First-principles data

At the HSE06 level, H8P2ClF (F-43m) shows a density of 1.528 g/cc, a ⟨dNN⟩ of 1.531 angstrom, a lattice parameter a of 8.148 angstrom and a mean bond length between the P site and its 4 nearest neighbours of 1.414 angstrom.

At the r2SCAN level, TlInF6 (R-3) shows a density of 5.993 g/cc, a ⟨dNN⟩ of 2.095 angstrom, a lattice parameter a of 5.241 angstrom, a cell length c of 15.14 angstrom and a mean bond length between the In site and its 6 nearest neighbours of 2.084 angstrom.